Computed values

When the gas-phase dissociative ionization e⁻ + ZrFCl → ZrCl + F⁺ + 2 e⁻ is calculated with r2SCAN-D4//ωB97X-D3(BJ) (remark: not checked against measurements; a ground state's spin is unsure), the thermochemical onset at 0 K is 24.28 eV.